Crystal	System	Theory	Remark	¹¹⁵In nuclear quadrupole coupling constant (C_Q) [MHz]
a-InGaZnO<sub>4</sub> (cooling rate 3 K/ps)	In atom (bonded to 5 O; 3.86 Å from the defect) at an O vacancy holding two H (charge 0; as two H on metals; the missing O was bonded to 3 Ga; nearest metals Ga at 1.6 Å, Ga at 2.1 Å, Ga at 2.8 Å, Ga at 2.9 Å and Zn at 3.3 Å)	HSE06 on r2SCAN geometries	such values missed their lab check, which had only other elements; a learned potential made the glass; includes a lasting rearrangement of the glass	-300